DyAsO4 (space group I41/amd) by r2SCAN meta-GGA => heat of formation -2.65 eV/atom
Ag2HgSnSe2S2 (space group C2) by r2SCANh => heat of formation -0.33 eV/atom
Ba2AuBi (space group Fm-3m) by optB86b-vdW => heat of formation -0.95 eV/atom
Ti3Pb (space group P63/mmc) by r2SCAN meta-GGA => heat of formation -0.14 eV/atom
Mg4TeSe2S (space group P-4m2) by r2SCAN+rVV10 => heat of formation -1.37 eV/atom
Mg3MnTe4 (space group P-4m2) by r2SCANh => heat of formation -1.01 eV/atom
NdAlO3 (space group R-3c) by r2SCAN meta-GGA => heat of formation -3.60 eV/atom [measured: formation enthalpy -1794.1 kJ/mol (perovskite, 298 K)]
Ca2La3N4 (space group C2/m) by optB86b-vdW => heat of formation -1.27 eV/atom
Cu2HgSiSeS3 (space group Cm) by r2SCAN meta-GGA => heat of formation -0.46 eV/atom
SrB4O7 (space group Pmn21) by r2SCAN+rVV10 => heat of formation -2.88 eV/atom [measured: formation enthalpy -3332.6 kJ/mol, or -2.8783 eV/atom (orthorhombic, 298 K)]
ScTi2N3 (space group P-3m1) by r2SCAN meta-GGA => heat of formation -2.03 eV/atom
In2SnSe4 (space group C2/m) by rev-vdW-DF2 => heat of formation -0.46 eV/atom